DFT results

Within GGA-PBEsol, MoCo6Ga in P4/mmm, No. 123 is found to have a formation energy of -0.09 eV/atom.
wurtzite cadmium sulfide (under uniaxial strain of -0.5% in the [1-100] direction) was studied in HSE, where its calculated band gap equals 1.97 eV. In the lab, unstrained CdS (P63mc) shows a band gap of 2.4 eV (295 K).
CaLuS2 in R-3m, No. 166 was studied in HSE, where its density of states within about 0.2 eV of the Fermi level equals 0.275 states/eV per atom and its mean Fermi velocity equals 7.671 10⁵ m/s.
KCdSbBrF5 in P1, No. 1 was studied in SG4, where its electron effective mass equals 1.33 m_e.
Within r²SCAN, Ba2AlTe4 in P21/m is found to have a density of states within about 0.4 eV of the Fermi level of 0.083 states/eV per atom.
ScGaAlN3 in I4mm, No. 107 (pressure: 4 GPa) was studied in r²SCAN, where its volume equals 9.7 Å³/atom.
Ti2WPd3Ge3 in Amm2, No. 38 was studied in PET-OMAD-S (machine-learned potential), where its bulk modulus equals 175 GPa.
WCoCu in Imm2, No. 44 (keeping the WCoPt lattice) was studied in GGA-PBEsol, where its density of states within about 0.2 eV of the Fermi level equals 0.750 states/eV per atom and its mean Fermi velocity equals 3.132 10⁵ m/s.